Crystal	System	Functional	Remark	Electron affinity [eV]
SnGeS2Se2	sheet	hybrid DFT (HSE06)	doubtful	5.2
InSbSe3	sheet	DFT-PBE	doubtful	4.7